First-principles data

When KBr (Fm-3m) is measured, the shear modulus is 7.9 GPa (298 K, Hill average of single-crystal elastic constants, ultrasonic), the Young's modulus is 27 GPa and the Debye temperature is 174 K (calorimetric, limit T to 0 K). When KBr (NaCl structure, Fm-3m) is measured, the transverse speed of sound is 1.685 km/s (polycrystal, derived from elastic constants and density, VRH average). When KBr (rock salt, Fm-3m) is measured, the Poisson's ratio is 0.272 (293 K, Hill average of single-crystal constants, resonance) and the longitudinal speed of sound is 3.051 km/s (single crystal, 300 K, Hill average of single-crystal constants, ultrasonic pulse). Within PET-OMAD-S+D3(BJ) (machine-learned potential), KBr (potassium bromide) in R3m is found to have a G_Hill of 7.58 GPa, an E_VRH of 20.02 GPa, a ν_VRH of 0.320, a polycrystalline longitudinal sound velocity of 3.092 km s⁻¹, a polycrystalline shear wave velocity of 1.592 km s⁻¹ and a ΘD (elastic) of 165.4 K. Te_Ga (site 1 of 2) in monoclinic gallium(III) sulfide (sublattice concentration 1/24) was studied in MACE-MPA-0+D3(BJ) (machine-learned potential), where its energy of substitution equals 2.80 eV.